DFT results

We ran DFT-r2SCAN on LaAu3In (space group Cmcm) and found that its total DOS at the Fermi energy calculated with SOC is 0.49 per eV per atom.

We ran DFT-r2SCAN on HfAuZn3 (space group Pnma) and found that its hafnium 5d density of states at the Fermi energy per eV per hafnium atom is 1.05, its gold 5d density of states at the Fermi energy per eV per gold atom is 0.055 and its zinc 3d density of states at the Fermi energy per eV per zinc atom is 0.009.

When Nb8C2N (space group C2/m) is calculated with DFT-r2SCAN, the DOS at E_F is 0.50 per eV per atom.

When C6H12N2O8 (space group P21/c, no. 14) is calculated with r2SCAN+rVV10 shifted to the HSE06 gap, the principal refractive index at 589 nm (30° from a) is 1.52, the index of refraction along b at a wavelength of 589 nm is 1.57 and the refractive index at 589 nm at 12° to the c axis is 1.60.

When Cs3K2CuP2 (space group R-3m) is calculated with r2SCAN+rVV10, the average electron effective mass is 0.52 m_e.

We ran DFT-r2SCAN on MnPaP2N6 (space group C2/c) and found that its ⟨μ_spin(Mn)⟩ including induced moments is 3.91 μ_B.

We ran DFT-HSE06 on CsNa3PbO4 (space group P-1, no. 2) and found that its calculated smallest direct band-gap energy E_g,dir is 3.03 eV, its bandgap calculated with spin–orbit coupling (SOC) is 3.03 eV and its calculated min. direct gap (incl. SOC) is 3.03 eV.

We ran DFT-r2SCAN on LaNbN2 (space group Pnma, no. 62) and found that its single-crystal elastic constant C44 is 109 GPa, its single-crystal elastic constant C55 is 109 GPa and its single-crystal elastic constant C66 is 113 GPa.

When ordered Ba0.5Sr0.5S (space group P63/mmc, no. 194) is calculated with r2SCAN+rVV10, the density of states effective mass for electrons is 1.4 m_e, the N_c at 300 K is 3.9e+19 per cm³, the energy separation to the next conduction band is 0.61 eV, the effective mass of holes is 0.66 m_e, the hole DOS mass m_dh is 0.79 m_e and the effective density of states in the valence band at 300 K is 1.8e+19 per cm³.

We ran DFT-r2SCAN on Cu2Zn3 (space group Fdd2) and found that its copper 3d density of states at the Fermi energy per eV per copper atom is 0.063 and its zinc 3d density of states at the Fermi energy per eV per zinc atom is 0.006.

We ran DFT-r2SCAN on CaIrSi2 (space group Cmcm) and found that its single-crystal elastic constant C44 is 55.0 GPa, its single-crystal elastic constant C55 is 37.3 GPa and its single-crystal elastic constant C66 is 29.7 GPa.

We ran DFT-r2SCAN on YNi3Cu2 (space group P6/mmm, no. 191) and found that its Y 4d orbital occupancy per atom is 2.2, its mean energy of the filled yttrium 4d states measured from the Fermi level is -2.93 eV, its Ni 3d orbital occupancy per atom is 8.9, its mean energy of the filled nickel 3d states measured from the Fermi level is -1.67 eV, its Cu 3d orbital occupancy per atom is 9.7 and its mean energy of the filled copper 3d states measured from the Fermi level is -3.41 eV.

We ran r2SCAN shifted to the HSE06 gap on Rb2CrAgH6 (space group P-3m1, no. 164) and found that its threshold energy for direct absorption of 1 per micrometer is 3.71 eV, its calculated absorption threshold measured from the band-gap energy is 0.60 eV, its threshold energy for direct absorption of 10 per micrometer is 3.99 eV, its α_dir(589 nm) is 0.00 per μm and its η_max of an ideal 0.5 μm thick solar cell (direct transitions only) is 0.6 %.

We ran DFT-r2SCAN on SrHgZn2F8 (space group I-4, no. 82) and found that its average electron effective mass is 0.56 m_e.

We ran DFT-r2SCAN on TiVPd4 (space group Pmmm) and found that its plasma energy ħω_p is 3.19 eV, its v_F,rms is 2.59 ×10⁵ m/s, its ρ_0 × λ is 15.7 ×10⁻¹⁶ Ω m², its min. plasma freq. is 2.73 eV, its ω_p,max is 3.81 eV and its product of resistivity and electron mean free path along the most favourable axis is 14.2 ×10⁻¹⁶ Ω m².

We ran DFT-r2SCAN on La6Ir3Ag (space group P21/m) and found that its zz component of the Ag electric-field-gradient tensor in its principal axis system is -4.23 ×10²¹ V/m² and its (V_xx − V_yy)/V_zz at the Ag site is 0.67.

We ran DFT-r2SCAN on Ca12Ag6Ga (space group Im-3, no. 204) and found that its unscreened free-electron (Drude) plasma energy is 2.26 eV, its energy of the lowest-lying plasmon is 9.37 eV, its Q_LSP (−ε′/ε″) at 633 nm is 0.78, its opaque-surface solar absorptance α_sol is 33 %, its visible light transmission (VLT) through a 10 nm film is 42 % and its avg. Im ε_inter for λ from 800 to 2500 nm is 39.

We ran DFT-r2SCAN on MgCuZn3 (space group Cmcm, no. 63) and found that its hyperbolic window width is 0.00 eV and its avg. Im ε_inter for λ from 800 to 2500 nm is 66.

When Cu2Au2Se7 (space group P-1, no. 2) is calculated with r2SCAN+rVV10, the average Cu Bader charge is 0.44 e, the average Au Bader charge is 0.15 e and the average Se Bader charge is -0.17 e.

When Ag2AlCr2S6 (space group C2/m, no. 12) is calculated with DFT-r2SCAN, the bulk-to-shear modulus ratio is 3.96, the v_l is 4.60 km/s, the shear wave velocity is 2.00 km/s, the average sound speed v_avg is 2.26 km/s, the Debye temperature (Θ_D) is 247 K and the amorphous limit of the lattice thermal conductivity is 0.64 W/(m K).

We ran DFT-r2SCAN on CaNiGaSi (space group R3m, no. 160) and found that its reflectivity (450 nm) is 37 %, its reflectivity (550 nm) is 46 %, its reflectivity (633 nm) is 47 % and its reflectivity (650 nm) is 48 %.

When Ir2ZnSn2 (space group Immm, no. 71) is calculated with DFT-r2SCAN, the V/N is 18 Å^3/atom.

When Ba3Ag4Sn8 (space group C2/m, no. 12) is calculated with DFT-r2SCAN, the average Ba Bader charge is 1.29 e, the average Ag Bader charge is -0.43 e and the average Sn Bader charge is -0.27 e.

We ran r2SCAN+rVV10 on Zn(H2SO4)2(HSO4)2 (space group P21/c, no. 14) and found that its single-crystal elastic constant C44 is 11.7 GPa, its single-crystal elastic constant C55 is 16.5 GPa, its single-crystal elastic constant C66 is 25.3 GPa, its single-crystal elastic constant C15 is -3.2 GPa, its single-crystal elastic constant C25 is -2.9 GPa and its single-crystal elastic constant C35 is 4.8 GPa.